DFT results

[DFT-r2SCAN] PaTe₈U in P4/mcc, no. 124: density = 6.73 g/cm³, energy above competing phases = 59 meV/atom, cohesive energy = 3.64 eV/atom, states at Fermi level = 0.56 per eV per atom
[DFT-r2SCAN] K₂Mn₃S₄ in Cm, no. 8: net moment = 0.00 μB per atom
[DFT-r2SCAN] SiTe₆Y₃ in Cccm, no. 66: volume = 34.7 Å³ per atom
[DFT-PBEsol] NiPdO2 in R-3m: energy of formation = -0.73 eV per atom